## Au₃AgIn₃Bi₂ (#20), lattice parameters set to Au₃AgIn₃Sb₂ values
DFT-r2SCAN results
remark: doubtful: the result may have an error that comes from the set-up or the analysis
average distance from the Bi site to its first coordination shell: 3.075 Å

## Cu₃Ag₃Sn₂Bi₂ (#6)
DFT-r2SCAN results
average distance from the Bi site to its first coordination shell: 2.990 Å

## K₃BBi₂ (#15)
DFT-HSE06 results
average distance from the Bi site to its first coordination shell: 2.161 Å